Computed values

According to DFT-PBEsol, an ultrathin sheet of CoO8Cl2 has an electron affinity of 6.46 eV. At the DFT-PBEsol level, Ru4CrTi3 [P4/mmm, no. 123] shows a density of electronic states g(E) within roughly 0.4 eV on either side of the Fermi level of 0.725 states/eV per atom, a spin polarization P close to the Fermi level of 52.87 % and a max. atomic spin moment m_s of 1.837 μB. According to vdW-DF-C09, a (100) surface slab of VZrSb (about 8 Å thick (on the ordered crystal's own axes)) has a density of electronic states g(E) within roughly 0.2 eV on either side of the Fermi level of 0.728 states/eV per atom. According to DFT-PBEsol, the neutral Lu self-interstitial (Lu(i)) in LuYS3 [Cmcm, no. 63] (30-atom cell, from the pure elements) has a formation enthalpy of 1.61 eV. According to DFT (LDA), the (010) Na2CN2 surface [C2/m, no. 12] (9.9 Å film) has an electron affinity of 1.97 eV. According to DFT-HSE06, LaCa5N4 [C2/m, no. 12] has a density of electronic states g(E) within roughly 0.2 eV on either side of the Fermi level of 0.128 states/eV per atom. According to DFT-r2SCAN, the (100) Ga3RhCa surface [I4mm, no. 107] (8.4 Å film) has a γ_surf of 1.01 J/m^2. According to DFT-HSE06, Zn2ScLa [P4/mmm, no. 123] has a computed E_g of 0.00 eV. According to BEEF-vdW, CdLiBO3 [P-1, no. 2] has a computed smallest direct gap of 2.855 eV. According to DFT-HSE06, a neutral Li interstitial in CaH2O2 [P-3m1] (70-atom cell) has a computed maximum bandgap in the neighbourhood of the Fermi energy of 5.765 eV and a computed E_gap (HOMO-LUMO) of 0.000 eV. At the DFT-PBEsol level, Cr at the Nb position (Cr(Nb)) in NbTa2VC4 [R-3m, no. 166] (1 in 4) shows a substitution energy E_sub of 1.77 eV. At the DFT-PBEsol level, a neutral Mg vacancy (V(Mg)) (12-fold site) in Mg2Ba [P63/mmc, no. 194] (36-atom cell, Ba-rich) shows a formation enthalpy of 0.72 eV. At the r2SCAN-L level, a neutral Ga vacancy (V(Ga)) (next to 1 As and 3 P) in Ga3P2As [Pmn21, no. 31] (24-atom cell, from the pure elements) (remark: doubtful: it includes the strain energy of another functional's geometry) shows a formation enthalpy of 4.07 eV. According to v2-sregTM, NbNi2 [Fd-3m] has a density of electronic states g(E) within roughly 0.4 eV on either side of the Fermi level of 1.442 states/eV per atom. According to HSE12s, AlCr2C [R-3m, no. 166] has a density of electronic states g(E) within roughly 0.2 eV on either side of the Fermi level of 0.254 states/eV per atom, a spin polarization P close to the Fermi level of -11.56 % and a max. atomic spin moment m_s of 2.625 μB. At the r2SCAN+SOC level, Zn4Y3Mg [R-3m, no. 166] shows a density of electronic states g(E) within roughly 0.4 eV on either side of the Fermi level of 0.566 states/eV per atom.